Mn6Tb3GeSi2 (P63/mmc)
functional: GGA-PBE
mean atomic volume: 16.3 Å³ per atom

GeC (R-3m)
functional: GFN1-xTB (tight binding)
bulk modulus: 146 GPa